Within RPBE, a Si dangling bond (backed by three Si) near the interface of SiO2 on Si(001) (model 3) (0.8 Å into the Si from interface 2, total charge 0, reaction: Si• + NH3 → Si-NH2 + H) (remark: one path at one site in one model; the bonds that change differ from those named; the released atom ends up bonded, not free; the products have a lower arrangement; not checked against measurements) is found to have a final-state energy relative to the isolated neutral dangling bond and gas-phase NH₃ of 1.21 eV.
An interstitial H atom in tetragonal AlInP₂ (P4̄m2, tetragonal) was studied in r²SCAN with HSE06 band edges (remark: a lower state may be missing), where its (+/−) level relative to the valence band maximum equals 1.25 eV and its (+/−) level's depth below the conduction band minimum equals 1.01 eV.
the gas-phase dissociative electron attachment e⁻ + W(CO)5(SMe2) → W(CO)5⁻ + Me2S was studied in B2GP-PLYP-D3(BJ)//ωB97X-D3(BJ) (remark: not checked against measurements), where its 0 K thermochemical limit for the reaction equals -0.33 eV.
Within RPBE//rev-vdW-DF2, the reaction Ru(Me-amd)2(CO)2(g) + 6 AlH3(N(CH3)3)(g) → RuAl6(s) + 6 N(CH3)3(g) + 4 HCN(g) + 2 CO(g) + 8 H2(g) + 4 CH4(g) (Me-amd: N,N'-dimethylacetamidinate) (remark: this method missed its lab check, putting depositions too far uphill) is found to have an electronic energy of reaction of -0.46 eV, a free energy change of the reaction at 200 °C, 1 bar of each gas of -12.10 eV, a free energy change of the reaction at 300 °C, 1 bar of each gas of -14.32 eV and a free energy change of the reaction at 400 °C, 1 bar of each gas of -16.54 eV.
the reaction Cu(hfac)2* + H* → Cu(hfac)* + Hhfac* on Al/Cu-terminated η2-CuAl(001) (axes b < c < a) (Hhfac: hexafluoroacetylacetone (enol), hfac: hexafluoroacetylacetonate) was studied in rev-vdW-DF2 (remark: this method puts whole depositions too far uphill), where its surface reaction energy ΔE, each adsorbate in its own cell equals -1.18 eV.
Within DFT (PBEsol), the band of the symmetric Zr-O stretch of OH bonded to Hf and two Zr (one mode per cell) at the reacting site after the step O-H* + HfCl4 → O-HfCl3* + HCl on ZrO₂(001) (monoclinic, hydroxylated, 7.5 bridging OH/nm²) (1.1 nm² per periodic cell) (remark: not checked against measurements; the product may have lower forms; less sure, as it couples to atoms that were held) is found to have an integrated IR absorption intensity per cell, polarised along the surface normal of 12 km/mol.
V_Al near the SiO₂/Al₀.₂₅Ga₀.₇₅N interface on the polar faces of Al₀.₂₅Ga₀.₇₅N (3.9 Å deep in Al₀.₂₅Ga₀.₇₅N from interface 2, the N-polar (0001̄) face of Al₀.₂₅Ga₀.₇₅N in contact with SiO₂, 4-fold N coordinated) was studied in hybrid DFT (HSE06) (remark: one site in one model; the defect moves or rebonds away from this site; this method missed its lab check), where its A_iso(14N) of the atom with the highest spin population, q = +2 equals 52.2 MHz.
An O atom (bonded to 1 In and 2 Zn; 2.59 Å from the defect) at interstitial H (charge -1; as H on metal; nearest metals In at 1.9 Å, Zn at 2.0 Å, In at 2.2 Å, In at 3.2 Å and In at 3.2 Å) in amorphous oxide of In and Zn in the atomic ratio 1:2 was studied in DFT (r2SCAN) (remark: such values missed their lab check; a learned potential made the glass; usually not the lowest form at this charge), where its ¹⁷O quadrupole coupling constant (C_Q) equals 3.47 MHz and its quadrupole asymmetry parameter η equals 0.42.
Be on Ga's site next to Be on Ga's site in β-Ga2O3 (C2/m) (charge -1, spin 1/2, on the Ga site with 4 O at a mean 1.84 Å and the Ga site with 4 O at a mean 1.84 Å, about Cs symmetry, nucleus: Ga with 6 O at 1.92 to 2.12 Å, 2.12 Å from the atom with the most spin) was studied in DD-PBE0 on HSE06 geometries, where its spin-up minus spin-down electron count in the atom's Voronoi cell equals -0.007 electrons.
Within r²SCAN on HSE06 geometries, the vacancy-Si pair (V(O)–Si(Y)) in bixbyite Y₂O₃ (charge +2, spin 1/2, on the Y site with 6 O at a mean 2.28 Å, about C1 symmetry, nucleus: O with 1 Si at 1.68 Å and 3 Y at 2.51 to 2.80 Å, 4.21 Å from the atom with the most spin) (remark: in a test radical the isotropic part was over 25% off the all-electron value) is found to have an isotropic part of the ¹⁷O hyperfine tensor of -12.1 MHz and a uniaxial hyperfine constant b of the oxygen-17 nucleus (A∥ = a + 2b) of -2.01 MHz.
C₂H₆ adsorbed on RuAl(110) exposing both Al and Ru atoms was studied in optB88-vdW//rev-vdW-DF2 (remark: the same calculation in rev-vdW-DF2 missed its lab check on binding energies), where its Gibbs free energy change on adsorption (harmonic) at 200 °C and 10 Pa equals 0.62 eV, its Gibbs free energy change on adsorption (harmonic) at 300 °C and 10 Pa equals 0.82 eV and its Gibbs free energy change on adsorption (harmonic) at 400 °C and 10 Pa equals 1.03 eV.
Within DD-PBE0 on r²SCAN geometries, an interstitial Ga atom in a-SiOₓ (x = 1.75) (charge 0 e, most stable site in each amorphous cell, cell-averaged) (remark: not checked against measurements; the glass is a bond-switching model) is found to have a solution energy relative to a free Ga atom of -0.26 eV.
Within hybrid DFT (HSE06), the H-Ta pair (Hᵢ–Ta(Hf)) in ferroelectric orthorhombic HfO₂ (most stable configuration of each charge state) (remark: the supercell may bias an open shell's anisotropy; not checked against measurements) is found to have a change in formation energy per unit tensile biaxial strain in the (001) plane for charge state -1 with the Fermi level at the valence band maximum of 46 meV/% and a first derivative of the defect formation energy with respect to tensile strain, [100] uniaxial stress, q = -1, Fermi level pinned at the top of the valence band of 39 meV/%.
the reaction Ti(N(CH3)2)2Cl2* → Ti(CH3NCH2)(N(CH3)2)Cl2* + H* on Al-terminated Al3Ti(110) precovered with 2.9 N(CH3)2 per nm² (slab cell with a surface area of 1.4 nm²) was studied in rev-vdW-DF2 (remark: the program warned about an electronic state; the layer rearranges into a higher form than its reference, and a lower one may exist), where its TS C···H distance (bond cleavage) equals 2.04 Å, its magnitude of the TS imaginary frequency with the slab atoms held fixed equals 153 cm⁻¹ and its zero-point energy correction to the forward activation energy equals -0.15 eV.
The S-Mg pair (S(C)–Mg(Si)) in 4H-SiC (P6₃mc, hexagonal) (4H polytype, charge state 0, C_3v symmetry) was studied in HSE06 at r²SCAN's lattice, where its average Mg–C bond length over 3 bonds to the defect Mg equals 2.026 Å.
the reaction SiH3CH3* → CH3* + SiH3* on Ru/Si-terminated CsCl-type RuSi(110) precovered with 13.4 O per nm² (slab cell with a surface area of 0.97 nm²) was studied in rev-vdW-DF2 (remark: the layer has a lower arrangement that the search missed; the surface itself rearranges; counts from the reactant's rearranged layer; the top may be too high, as its layer is in a higher form than the reactant's; may include a further rebuilding of the surface), where its TS C···Si distance (bond cleavage) equals 2.40 Å, its magnitude of the TS imaginary frequency with the slab atoms held fixed equals 283 cm⁻¹, its Bader charge on the adsorbate in the transition state (net) equals -0.06 e and its zero-point energy correction to the forward activation energy equals 0.01 eV.
Within r²SCAN on HSE06 geometries, the P-Bi pair (P(Ge)–Bi(Ge)) in diamond-cubic Ge (Fd3̄m, cubic) (at the measured lattice, charge +1, spin 1/2, about Cs symmetry, nucleus: Ge with 4 Ge at 2.44 to 2.45 Å, 5.95 Å from the atom with the most spin, mean of 2 alike) (remark: this charge is never the stable one; the isotropic part lacks core polarization) is found to have a ⁷³Ge isotropic HF parameter a of -13.6 MHz and an anisotropic ⁷³Ge hyperfine coupling constant b (A∥ = a + 2b) of -0.40 MHz.
Within rev-vdW-DF2, Ni in place of one Si atom 0.3 Å below the Si-terminated C49-TiSi2(021) surface (axes a < c < b) (remark: this method missed its lab check on pure metals; the real surface would probably be partly covered by its own adatoms) is found to have a substitutional defect formation energy E_f (μ_Ni from ferromagnetic bulk Ni, μ_Si from bulk Si) of 0.32 eV and an E_segr from a like site at 5.1 Å depth to this site (negative if exothermic) of 0.15 eV.
Within hybrid DFT (HSE06), interstitial Ir in beta-Si3N4 (P63/m) (charge 0, spin 1/2, about C1 symmetry, nucleus: Si with 4 N at 1.74 to 1.82 Å and 1 Ir at 2.34 Å, 2.34 Å from the atom with the most spin) is found to have a spin-up minus spin-down electron count in the atom's Voronoi cell of -0.004 electrons, a spin-up minus spin-down s occupation in the atom's PAW sphere of -0.001 electrons and a local p-channel spin population (PAW-sphere projection) of -0.002 electrons.
(Nd, Al) co-substituted perovskite SrTiO₃ (1 Nd on Sr sites and 1 Al on Ti sites per 8 formula units) (one special quasirandom structure, stress-free, space group P1, pseudo-cubic axes ordered a ≤ b ≤ c) was studied in r²SCAN+rVV10 (remark: this method missed its lab check; the cell is polar, so this may be a frozen ferroelectric's response; omits the quantum motion that keeps real SrTiO3 non-polar), where its soft TO mode frequency for E ∥ a equals 77 cm⁻¹, its soft-mode frequency (E ∥ b) equals 92 cm⁻¹, its soft-mode wavenumber along c equals 68 cm⁻¹, its Δε_soft/ε_ion along a equals 0.49, its soft-mode fraction of the ionic dielectric constant along b equals 0.27 and its ratio of the soft-mode dielectric strength to the ionic permittivity along c equals 0.10.
Within r²SCAN + harmonic transition-state theory, interstitial He (Heᵢ) diffusion in tetragonal Al₃Nb (I4/mmm, tetragonal) (slowest axis ∥ [001]) (remark: not checked against measurements; one hop wasn't confirmed by a DFT saddle, so a barrier may be higher; most of the impurity would be trapped at vacancies, so a measured diffusivity would be lower) is found to have a common logarithm of the diffusion constant in m² s⁻¹ at 100 °C of -23.3, a common logarithm of the diffusion constant in m² s⁻¹ at 400 °C of -15.3, a common logarithm of the diffusion constant in m² s⁻¹ at 800 °C of -11.6, a diffusion Ea (local Arrhenius slope, 400 °C) of 1.33 eV and a log₁₀ of the diffusivity prefactor in m²/s at 400 °C of -5.4.
the protonolysis reaction Ti(CH₃)Cl₃ + CH₃CH(CH₃)OH → Ti(CH₃CH(CH₃)O)(CH₃)Cl₂ + HCl in the gas phase was studied in ωB97X-D3(BJ), where its entropy of reaction at 298 K and 1 bar equals -15.7 J/(mol K) and its ZPE correction to ΔH_rxn equals -11.0 kJ mol⁻¹.
Within r²SCAN with a full core hole, an O atom (neighbours In at 2.17 Å (which has 5 O), In at 2.18 Å (6 O), In at 2.18 Å (5 O), In at 2.29 Å (6 O)) in amorphous oxide of In and Ga in the atomic ratio 2:1 (melt-quench model no. 7, without defects, 1 eV smearing, energy calibration from the experimental ZnO peak position) (remark: not checked against measurements; a learned potential made the glass) is found to have a X-ray absorption cross-section σ at O K-edge peak 1 of 2 of 1.41 Mb and a cross section at the 2nd of 2 maxima in the O K-edge NEXAFS of 0.88 Mb.
The band of the bend of CH bonded to two C and Ru (the 7th highest in wavenumber of 7 such; 6 modes per cell) at the reacting site after the step RuCp2 → Ru(C5H5)* + C5H5* on clean Ru(0001) (1.0 nm² per periodic cell) was studied in rev-vdW-DF2 (remark: not checked against measurements; the product may have lower forms), where its integrated IR absorption intensity per cell, polarised along the surface normal equals 41 km/mol.